DFT results

- polar orthorhombic (Pca21) HfO2 with La on 6.25% of the cation sites and compensating vacancies on 1.56% of the O sites, (111) film at +2% biaxial strain, one quasi-random Hf30La2O63 cell: r2SCAN+rVV10 ⟨δ_polar⟩ of the anions from fluorite sites 0.254 angstrom